Q: What does LAK on r2SCAN geometries give for a Ga atom (bonded to 4 O; 3.26 Å from the defect) at interstitial H (charge -1; as H on metal; nearest metals Ga at 1.6 Å, Ga at 2.5 Å, Ga at 3.0 Å, Ga at 3.2 Å and Ga at 3.3 Å) in non-crystalline Ga2O3 (remark: such values missed their lab check; a learned potential made the glass; usually not the lowest form at this charge; includes a lasting rearrangement of the glass)?
A: The C_Q(⁷¹Ga) is 5.6 MHz.

Q: What does r2SCAN-D4//ωB97X-D3(BJ) give for the reactant complex of the gas-phase reaction MoCp2 + SiF(OH)(OSiH3)2 → MoH(OSiF(OSiH3)2)Cp2 (triplet; second reactant: a molecular model of a silanol beside a fluoride; surface modeled: silica) (remark: not checked against measurements)?
A: The enthalpy change from the free reactants at 298 K is -40.3 kJ/mol.

Q: What does HISS give for interstitial Zr in monoclinic ZrO2 (spin magnetic moments of 0 and 1 μB in charge states +2 and +1, respectively) (remark: a lower electronic state was found; the host also self-traps holes; such values missed their lab check)?
A: The photoluminescence linewidth at 0 K for recombination of a valence-band hole with the defect in charge state +1 is 0.48 eV.

Task: estimate the ωB97M-V//r2SCAN+rVV10 result for the ligand transfer Cl* + Si(CH3)3(NMe2) → NMe2* + SiCl(CH3)3, which hands NMe2 to a top Mg atom (originally bonded to 5 Cl) on MgCl2(10-14) surface (A = 1.56 nm² per surface cell) (remark: not checked against measurements).
Answer: E_ads of the reactant prior to reaction (more negative = stronger binding) -1.18 eV, E_rxn, isolated reactants to isolated products 0.42 eV and energy of the adsorbed product state with respect to the separated reactants 1.04 eV

Q: What does r2SCAN with semicore states give for an O atom (bonded to 1 Ga and 2 Zn at 1.83 to 1.93 Å) in amorphous In-Ga-Zn-O (In:Ga:Zn = 1:3:6) (undefected host, quenched structure no. 7) (remark: such values missed their lab check; a learned potential made the glass)?
A: The ¹⁷O QCC (C_Q) is 4.00 MHz.

Q: What does r2SCAN+rVV10 with HSE06 band edges + a polaron self-interaction correction give for As on the Te site in ordered Mg0.75Cd0.25Te (P-43m, cubic) (ordered alloy, under the most favorable growth conditions for the defect, Δμ_As = -0.09 eV and Δμ_Te = -0.81 eV relative to the elemental phases) (remark: not checked against measurements)?
A: The formation energy at the VBM for charge state 0 is 1.22 eV.

Task: estimate the r2SCAN on HSE06 geometries result for the Al–Zr complex (Al(Hf)–Zr(Hf)) in monoclinic HfO2 (charge 0, spin 1/2, about C1 symmetry, nucleus: O with 1 Al at 1.85 Å and 2 Hf at 2.04 to 2.13 Å, 2.65 Å from the atom with the most spin) (remark: a lower, rearranged state exists; in a test radical the isotropic part was over 25% off the all-electron value).
Answer: ¹⁷O Fermi contact term -10.5 MHz and uniaxial hyperfine constant b of the oxygen-17 nucleus (A∥ = a + 2b) -9.46 MHz

Q: What does r2SCAN + transition-state theory with a kT/h prefactor give for an As3≡Ga• dangling bond near the Al2O3/In0.5Ga0.5As(110) interface (1.2 Å into the In0.5Ga0.5As from interface 1, the upper (110) face of In0.5Ga0.5As against Al2O3, total charge 0, reaction: Ga-H + H2O → Ga-OH + H2) (remark: one path at one site in one model; the products have a lower arrangement; not checked against measurements)?
A: The log10 of the ZPE-corrected reverse rate constant in s⁻¹ at 125 °C is 2.2 and the log10 of the ZPE-corrected reverse rate constant in s⁻¹ at 400 °C is 6.8.

Task: estimate the r²SCAN result for a pair of substitutional copper (replacing cobalt) and interstitial oxygen atoms in Co (Fm-3m, cubic) (108 atoms in the defect-free supercell) (remark: not checked against measurements; r2SCAN overstates cobalt's moment; only an order of magnitude, with no vibrational entropy).
Answer: log₁₀ Keq for the pairing reaction X + Y ⇌ XY at 100 °C (dilute limit, concentrations normalized per host atom) 1.6 and log₁₀ Keq for the pairing reaction X + Y ⇌ XY at 400 °C (dilute limit, concentrations normalized per host atom) 1.3

Task: estimate the BEEF-vdW on rescaled rev-vdW-DF2 geometries result for B at a subsurface interstitial site of Ru(10-11) (1.5 boron atoms per nm², in the most stable of the sites lying up to 2.15 Å under the surface) (remark: the same calculation in rev-vdW-DF2 missed its lab check on pure metals; a host atom moved far off its site).
Answer: formation energy of absorbed B from gas-phase BH3 with 3/2 H2(g) as by-product (negative means exothermic) -0.67 eV and energy relative to adsorbed B 1.28 eV

Task: estimate the r2SCAN+rVV10 result for one H2O molecule in glassy MgSiO3 (at the minimum-energy site of one simulation cell, centre 2.45 Å from the closest atom of the guest-free glass, closest contact H···O = 1.81 Å) (remark: not checked against measurements; a learned potential made the glass; bonds of the glass change; for the intact gas, which may also react with the glass).
Answer: solution energy (relative to the free gas, negative if bound) -1.57 eV and zero-point energy (ZPE) contribution to the energy of solution 0.14 eV

Q: What does PBEsol give for the band of the symmetric Ir-Si stretch of SiH bonded to three Ir (one mode per cell) at the reacting site after the step SiH3* → SiH2* + H* (earlier: SiH4 dissociates at its bond to H) on bare Ir(111) (1.0 nm² cell) (remark: such values missed their lab check in r2SCAN+rVV10; one H had left the Si atom beforehand, which the equation doesn't show; the product may have lower forms)?
A: The harmonic normal-mode frequency is 451 cm^-1.

Task: estimate the r2SCAN with HSE06 band edges result for P on the Si site in sinoite (Si2ON2) (remark: an unsure finite-size correction; the host's gap may be too narrow; this method missed its lab check).
Answer: E(3-/1-) - E_VBM 5.90 eV and E_CBM - E(3-/1-) 0.71 eV

Q: What does rev-vdW-DF2//r2SCAN+rVV10 give for initially bare tetragonal SrTiO3(001), TiO2-ended, after replacing 7.4 O per nm² by S (A = 1.21 nm² per surface cell) (remark: a rebuilt layer, which a real surface needn't reach)?
A: The change in vacuum level on surface modification, aligned to the potential in the slab interior is 1.07 eV.

Q: What does ωB97M-V/C-PCM//B3LYP-D4 give for the aqueous NbO(OH)2-ONbO(OH)2 + HCl reaction (Nb–O cleavage, Nb2O5 cluster model) (3 extra explicit H2O, [preassociated etchant] = 1 M, via initial coordination of the entering group to the metal) (remark: this method missed its lab check; the change with temperature is unreliable; the metal has fewer neighbors than in many solids, so may react far more easily than its film; the metal may hold too few waters; ωB97M-V's barriers on metals are below measured ones; forms with a further bridge, which can be much lower, were left out)?
A: The base-10 logarithm of the per-bond Eyring rate in s⁻¹ at 80 °C and a pre-associated etchant concentration of 1 mol L⁻¹ is 6.5.

Task: estimate the optB86b-vdW on r2SCAN geometries result for dissolved Fe in ScAl (Pm-3m) (rich limits set by the pure elements or spontaneous vacancies, ignoring other compounds) (remark: the same calculation in r2SCAN missed its lab check; this route is in doubt).
Answer: equilibrium activation energy for diffusion by the Al vacancy mechanism, relative to its most stable site (Sc-rich limit) 3.00 eV and equilibrium activation energy for diffusion by the Al vacancy mechanism, relative to its most stable site (Al-rich limit) 4.03 eV

Task: estimate the HSE06 result for interstitial B in alpha-quartz SiO2 (net spin moment: 0 μB for charge +1, 1 μB for charge 0, metastable defect configuration for charge +1) (remark: one charge is never the lowest (negative U); from an extrapolated curve; such barriers missed their lab check, and real ones can be far lower).
Answer: electron capture barrier Eb (classical, CCD, initial charge state q = +1) 0.45 eV

Q: What does RPBE give for a single O adatom on Hf(0001) (remark: the same calculation in r2SCAN+rVV10 missed its lab check on barriers; the program warned about an electronic state; the slab's magnetism may be an artefact)?
A: The Ea for hopping along the fast-diffusion direction is 0.779 eV.

Q: What does HSE06 give for Hf on Al's site next to Zr on Al's site in alpha-Al2O3 (R-3c) (charge +1, spin 1/2, about C3 symmetry, nucleus: Hf with 6 O at 2.00 to 2.13 Å, part of the defect, 2.75 Å from the atom with the most spin)?
A: The spin density integrated over the atom's Voronoi cell is 0.248 electrons, the PAW-sphere s spin population of the atom is 0.002 electrons, the p-projected spin magnetization within the atom's PAW sphere is 0.001 electrons and the d-orbital spin population in the atom's PAW sphere is 0.235 electrons.

Q: What does HSE06 give for the C–C complex (C(Si)–C(Si)) in beta-Si3N4 (P6_3/m, hexagonal) (ground-state structure at each charge state q) (remark: not checked against measurements)?
A: The lowest principal value of the force dipole tensor at defect charge q = -2, Fermi level at the top of the valence band (positive when it dilates the crystal) is -27.0 eV, the elastic dipole tensor, middle principal component, q = -2, EF at VBM, positive if the defect expands the lattice is -9.6 eV and the maximum eigenvalue of the elastic dipole tensor Pij for q = -2 and EF = E_VBM (positive = expansive) is 0.4 eV.

Q: What does RPBE on r2SCAN+rVV10 geometries give for a ferroelectric Pca2_1 Hf0.5Zr0.5O2(111) film sandwiched between Ru(0001) electrodes under short-circuit conditions (6 cation planes thick, ordered alloy, hcp Ru strained to fit the film, abrupt single-domain model, polarization counted from cubic fluorite, with Mo in place of all the outermost cations and 1 O added for each outermost cation at its top interface, at the top electrode) (remark: the same calculation in r2SCAN+rVV10 missed its lab check; rough, as the potential in the film isn't linear; includes any change in the interface's bonding)?
A: The change in the interfacial barrier EC − EF on ferroelectric switching (P away from minus toward the electrode) is 0.17 eV.

Task: estimate the HISS result for H at an interstitial site in amorphous In-Hf-Zn oxide (In:Hf:Zn = 3:1:2 at. ratio) (remark: a learned potential made the glass; not checked against measurements; in r2SCAN it would probably ionise first at some sites).
Answer: standard deviation among sites of the lowest barrier to a single H jump between cations, q = -1 0.36 eV and σ(Em,min) over sites, metal-bound H → OH, q = -1 0.48 eV

Task: estimate the BEEF-vdW on rev-vdW-DF2 geometries result for an ordered monolayer of the phosphonic acid C12H24F3O3P (R-PO(OH)2 → RPO3H* + H*, R = 12,12,12-trifluorododecyl, H* on a surface anion) on clean rutile TiO2(110) slab (3.92 molecules per square nanometre, with 3 in the computational cell) (remark: this kind of calculation missed its lab check; sensitive to the slab's thickness; such changes were mostly too negative; not every molecule is bonded to the surface; protons moved, so the layer isn't quite the equation's product).
Answer: vacuum level shift ΔE_vac on coating, excluding band bending -0.16 eV

Q: What does TASK on r2SCAN+rVV10 geometries give for WS2 (2H polytype, P63/mmc) containing 7.7×10²⁰ Zr atoms per cm³ on 4.17% of its W lattice sites (layered bulk crystal, periodic neutral dopants, pristine r2SCAN+rVV10 cell, no SOC) (remark: not checked against measurements)?
A: The theoretical host Eg without dopants is 1.374 eV.

Task: estimate the ωB97M(2) with measured sublimation enthalpies and rev-vdW-DF2's formation energy of the solid result for the reaction Co(iPr-amd)2(g) + Si2H6(g) → CoSi2(s) + 2 CH3CH(CH3)NCCH2(g) + 2 CH3CN(g) + C2H4(g) + 6 H2(g) (iPr-amd: N,N'-diisopropylacetamidinate) (remark: the same calculation in ωB97M-V missed its lab check).
Answer: ΔH_rxn(298 K) 4.20 eV

Task: estimate the transition-state theory on RPBE//r2SCAN+rVV10 result for the reaction PH3(g) → PH2* + H* (dissociative adsorption; PH2 goes to the Ga atom and H to the N atom) at two bonded surface atoms (bare Ga and bare N) on clean GaN(10-10) (1.32 nm² cell) (remark: r2SCAN+rVV10 missed its lab check on barriers).
Answer: log10 of the gas-surface reaction rate in s⁻¹ per free site at a reactant gas pressure of 1 Torr and 700 °C 0.8, log10 of the gas-surface reaction rate in s⁻¹ per free site at a reactant gas pressure of 1 Torr and 900 °C 1.2, log10 of the gas-surface reaction rate in s⁻¹ per free site at a reactant gas pressure of 1 Torr and 1100 °C 1.6, log10[k(700 °C)/s⁻¹], starting from the adsorbed state 9.6 and log10[k(900 °C)/s⁻¹], starting from the adsorbed state 10.2

Q: What does r²SCAN give for an O atom (bonded to 3 In; 2.86 Å from the defect) at an O vacancy holding two H (charge +2; as one H on metal and a hydroxyl; the missing O was bonded to 4 In; nearest metals In at 2.1 Å, In at 2.1 Å, In at 2.4 Å, In at 2.6 Å and In at 3.5 Å) in non-crystalline In2O3 (remark: not checked against measurements; a learned potential made the glass; without the cell's charged background, about 0.2 eV higher per unit of positive charge; with the core hole its sign may differ)?
A: The initial-state oxygen 1s core-electron binding energy minus its mean value in the film without defects is -0.58 eV and the initial-state contribution to the O 1s binding energy shift, referenced to the same atom with no defect present is 0.04 eV.

Q: What does LDA on r2SCAN+rVV10 geometries give for a free-standing (111) slab of polar orthorhombic (Pca21) HfO2 with 6 cation layers (P ∥ c, 1 OH⁻ (positive face) and 1 H⁺ (negative face) per 45 Å² cell, with 2 Y in place of Hf and 1 missing O, dopants in the −P face's outermost cation layer) (remark: not checked against measurements; includes a lasting rearrangement of the host; sensitive to the arrangement of H)?
A: The dopant-induced shift in the vacuum-level step ΔE_vac (P+ surface minus P− surface) is 0.95 eV.

Q: What does r2SCAN+rVV10 give for the tetragonal polymorph of Hf0.5Zr0.5O2 (P42/nmc) with 12.5% of its cation sites taken by La and 6.25% by W (stress-free, Hf13Zr13La4W2O64 SQS supercell, one configuration) (remark: the tetragonal cell is distorted, and is tetragonal only on average)?
A: The average AIM (Bader) charge of La is 2.17 e.

Task: estimate the PBEsol on rescaled r2SCAN geometries result for a freestanding 0.62 nm (110) film of CoSi (P2_13, cubic) (12-layer slab, both surfaces Si-terminated, cut 0.58 Å above the underlying Co/Si layer, ordered N overlayer at 3.7 atoms/nm² on the upper surface only) (remark: functionals differ widely on its moments).
Answer: highest atom-resolved magnetic moment 0.37 Bohr magnetons, min. on-site moment μ_min (negative if antiparallel to μ_max) 0.00 Bohr magnetons and Σμ_i over all atoms in the 17-atom cell 0.87 Bohr magnetons

Q: What does harmonic transition-state theory on optB88-vdW//rev-vdW-DF2 give for the reaction Mo(CH2CHCH2)Cp(CO)2* → Mo(CH2CHCH2)(CO)2* + (Cp)* on Mo(110) precovered with 4.6 O per nm² (lateral cell area: 1.75 nm²) (remark: the same calculation in rev-vdW-DF2 missed its lab check on clean surfaces' barriers; the barrier may be too high, as the path starts above the reactants' lowest state; DFT didn't follow the whole path; may be too fast, as any rise to the separated fragments isn't counted)?
A: The log10 of the forward rate constant in s⁻¹ at 200 °C is -9.3, the log10 of the forward rate constant in s⁻¹ at 300 °C is -5.3 and the log10 of the forward rate constant in s⁻¹ at 400 °C is -2.5.

Q: What does rev-vdW-DF2//r2SCAN+rVV10 give for the etch reaction CrF3(s) + Hhfac(g) → CrF2(hfac)(g) + HF(g) of crystalline CrF3 (R-3c) (remark: only r2SCAN+rVV10 has a lab check's verdict)?
A: The net reaction energy per atom removed is 2.37 eV.